DFT results

| Compound | Space group | Method | Remark | Energy relative to the composition-weighted average of BaSrTi2O6 and BaSrHf2O6 in their Fm-3m forms [meV per atom] |
|---|---|---|---|---|
| cubic ordered Ba0.5Sr0.5Hf0.5Ti0.5O3 | No. 216 | MACE-MPA-0 (machine-learned potential) | doubtful: the cell and its end members may not have kept one structure | 3.357 |